1. Ir(111) with one fcc-bound O atom per four top-layer Ir atoms (2×2 periodicity), surface Ir atom (bonded to 9 Ir, and to Cl of the adsorbate; 1.2 Å below the adsorbate-free surface's top heavy atom; one of 2 alike) beside intact adsorbed SiHCl3, surface coverage 0.98 nm⁻²: RPBE ΔSCF on r²SCAN+rVV10 geometries (remark: its lab check passed, but had no case like this; partly dissociated, with a bond stretched by over 18%; at best metastable, as a reacted form is lower) Fermi-referenced Ir 4f7/2 XPS binding energy calibrated to a single measured peak 60.49 eV, Ir 4f7/2 chemical shift referenced to the substrate's own Ir 4f7/2 line -0.32 eV